DFT results

DFT (PBE) run on Mn3ZnN (Pm-3m) finished: mean density of states in a window of roughly ±0.2 eV centred on EF = 0.765 states/eV per atom, spin polarisation in the vicinity of the Fermi level = -20.20 %, maximum atom-resolved spin moment = 1.356 Bohr magnetons; vs measured: ordered moment 0.617 μB (cubic, for Mn, 4.2 K, Mn I site)
PBEsol+D3(BJ) run on InSbTe3 (R3m), +2% uniaxial strain along [11-20] (remark: doubtful) finished: mean density of states in a window of roughly ±0.2 eV centred on EF = 0.166 states/eV per atom
PET-OMat-S (machine-learned potential) run on Pt2NCl (P-4m2), +0.8% biaxial strain in the (001) plane finished: energy difference ΔE with respect to the unstrained lattice = 0.793 meV per atom, average in-plane normal stress (+ tensile, − compressive) = 0.996 GPa
vdW-DF-cx run on In3GaAs2Sb2 (R3m) finished: G_Hill = 20.53 GPa, VRH Young's modulus = 53.95 GPa, elastic stiffness constant C11 = 76.54 GPa, elastic stiffness constant C12 = 40.08 GPa, elastic stiffness constant C13 = 27.28 GPa, elastic stiffness constant C33 = 92.72 GPa